Q: What does ωB97M-V//ωB97X-D3(BJ) give for the gas-phase dissociation B(vinyl)2⁻ → B(vinyl)⁻ + C2H3 (remark: not checked against measurements)?
A: The ΔE of dissociation at 0 K is 3.95 eV.

Q: What does r²SCAN give for a complex of substitutional N on the O site and substitutional P on the Si site in hafnon (hafnium silicate) (charge -2, Cs symmetry, local vibrational mode: the highest of 3, mainly a stretch of P-N) (remark: may lie within the host's longitudinal optical band)?
A: The fraction of the mode's kinetic energy localized on the defect's N atom is 0.58, the fraction of the mode's kinetic energy localized on the defect's P atom is 0.23, the squared amplitude of the normalised mass-weighted eigenvector on one O atom at a distance of 2.46 Å from the defect N is 0.03 and the inclination to the c axis of the motion of the nitrogen atom in the defect is 4 degrees.

Q: What does r2SCAN ΔSCF on r2SCAN+rVV10 geometries give for an In atom (bonded to 3 C, and to O of the surface) of intact adsorbed InMe3 on (111) face of TiN with a full O adlayer, one-third H-capped, occupying the positions of the missing next N layer (surface concentration Γ = 1.08 nm⁻²) (remark: not checked against measurements; an idealized termination)?
A: The initial-state part of the In 3d5/2 shift (relative to In bonded to 3 C in gaseous InMe3, after adding the adsorbate-free surface's work function) is -1.00 eV.

Task: estimate the B2GP-PLYP-D3(BJ)//ωB97X-D3(BJ) result for the gas-phase dissociative ionization e⁻ + RuCpMe(CO) → RuCpMe + CO⁺ + 2 e⁻ (remark: not checked against measurements).
Answer: Eth (thermochemical, 0 K) 16.14 eV

Q: What does PBE0-D3(BJ)//ωB97X-D3(BJ) give for the gas-phase dissociative electron attachment e⁻ + MoSCl → MoS + Cl⁻ (remark: not checked against measurements)?
A: The Eth (thermochemical, 0 K) is 0.85 eV.

Q: What does r2SCAN+rVV10 give for a C atom (in C13H17HfO4; bonded to H, O and 2 C) of the adsorbed product of the step O-Hf(MeCp)2(OMe)* + O3 → O-Hf(MeCp)(OMe)(MeCpO3)* (earlier: Hf(MeCp)2Me(OMe) binds at O-H and loses Me as CH4) on low-cristobalite SiO2 (101) facet terminated by single silanols at 4.9/nm² (surface concentration Γ = 0.61 nm⁻²) (remark: the product may have lower forms)?
A: The r(C-H) is 1.10 Å, the r(C-O) is 1.44 Å, the smallest bond length d(C–C) is 1.54 Å, the upper end of the C–C bond-length range is 1.58 Å and the z − z(top heavy atom of the adsorbate-free surface) is 1.5 Å.

Task: estimate the r²SCAN result for an O atom (neighbours Zn at 1.98 Å (which has 4 O), In at 2.18 Å (6 O), In at 2.19 Å (5 O), Zn at 2.29 Å (4 O); 2.3 Å from the defect) at interstitial H (charge 0; as H on metal; nearest metals Zn at 1.7 Å, Zn at 1.8 Å, In at 3.0 Å, In at 3.1 Å and Zn at 3.2 Å) in a-In-Zn-O (cation ratio In:Zn = 1:1) (remark: a learned potential made the glass; the structure isn't a minimum in HSE06; this form is never the stable one in HSE06).
Answer: isotropic hyperfine interaction constant of the ¹⁷O nucleus -29.4 MHz, principal ¹⁷O HFCC (smallest in magnitude) -6.9 MHz, ¹⁷O hyperfine coupling Ayy (intermediate-magnitude principal value) -6.9 MHz and ¹⁷O HFC tensor principal value of greatest magnitude -74.5 MHz

Task: estimate the HSE06 on r2SCAN geometries result for a Zn atom (neighbours O at 1.92, 1.93 and 2.04 Å; nearest metal In at 2.88 Å; 1.83 Å from the defect) at an O vacancy (charge +1; the missing O was bonded to 3 In and 1 Zn; nearest metals Zn at 1.8 Å, In at 2.3 Å, In at 2.5 Å, In at 2.8 Å and In at 2.9 Å) in a-In–Ga–Zn–O with cation ratio In:Ga:Zn = 5:1:6 (remark: a learned potential made the glass; it may ionize in a larger cell; this form is never the stable one in HSE06).
Answer: s-orbital spin population in the atom's PAW sphere 0.049 electrons, p-orbital spin population in the atom's PAW sphere 0.042 electrons and spin-up minus spin-down d occupation in the atom's PAW sphere 0.003 electrons

Q: What does HSE06 on r2SCAN geometries give for an O atom (bonded to 1 In and 2 Ga; 2.76 Å from the defect) at an O vacancy holding one H (charge -1; as H on metal; the missing O was bonded to 1 In, 1 Ga and 1 Zn; nearest metals Ga at 1.7 Å, Zn at 1.9 Å, Zn at 2.9 Å, In at 3.2 Å and In at 3.6 Å) in underdense amorphous InGaZnO4 of density 5.24 g/cm³ (remark: such values missed their lab check; a learned potential made the glass; it may ionize in a larger cell; metals trap two of the electrons, and in HSE06 such forms are almost never as stable as charge +1)?
A: The ¹⁷O QCC (C_Q) is 5.50 MHz.

Q: What does PBEsol on rescaled r2SCAN geometries give for a free-standing 0.95 nm thick (100) film of Mo (molybdenum) in Im-3m (6 monolayers) (remark: this method missed its lab check on elements' work functions)?
A: The work function is 3.95 eV.

Q: What does LAK + Boltzmann transport with a constant mean free path give for famatinite Cu3SbS4 (DFT-r2SCAN optimised crystal structure) (remark: not checked against measurements; its Fermi surface is small, so slight doping could change this greatly; it has a gap, or nearly one, in some functional, so may be no metal)?
A: The orbital MR (B ⊥ I, Bλ = 100 T nm, three-axis average) is 4.4 %, the orbital MR (B ⊥ I, Bλ = 1000 T nm, three-axis average) is 160 %, the longitudinal orbital MR ratio [ρ(B) − ρ(0)]/ρ(0) at Bℓ = 100 T nm, three-axis mean is 2.7 % and the longitudinal orbital MR ratio [ρ(B) − ρ(0)]/ρ(0) at Bℓ = 1000 T nm, three-axis mean is 24 %.

Task: estimate the LAK on r2SCAN geometries result for an O atom (of a hydroxyl; neighbours Zn at 2.00 Å (which has 4 O), Ga at 2.01 Å (6 O), In at 2.31 Å (6 O); H at 0.975 Å; 0.98 Å from the defect) at interstitial H (charge -1; as a hydroxyl; nearest metals Ga at 2.4 Å, In at 2.4 Å, Zn at 2.5 Å, Zn at 2.7 Å and In at 3.1 Å) in a-In–Ga–Zn–O with cation ratio In:Ga:Zn = 2:2:1 (remark: such values missed their lab check; a learned potential made the glass; metals trap two of the electrons, and in HSE06 such forms are almost never as stable as charge +1; includes a lasting rearrangement of the glass).
Answer: ¹⁷O QCC (C_Q) -5.74 MHz and quadrupolar asymmetry 0.28